## Zn(N(CH<sub>3</sub>)<sub>2</sub>)* → Zn* + N(CH<sub>3</sub>)<sub>2</sub>* on the W(110) surface
rev-vdW-DF2 results
stretched Zn-N bond length in the TS geometry (bond breaking): 3.11 Å
TS imaginary mode frequency with a frozen slab (absolute value): 45 cm⁻¹
net Bader charge of the adsorbate at the transition state: -0.42 e
ZPE difference between transition state and initial state: -0.03 eV

## reaction Zn(dmap)* → Zn* + dmap* on Ni(111), dmap: 1-dimethylamino-2-propoxide
rev-vdW-DF2 results
stretched Zn-N bond length in the TS geometry (bond breaking): 3.04 Å
TS imaginary mode frequency with a frozen slab (absolute value): 67 cm⁻¹
net Bader charge of the adsorbate at the transition state: -0.28 e
ZPE difference between transition state and initial state: -0.05 eV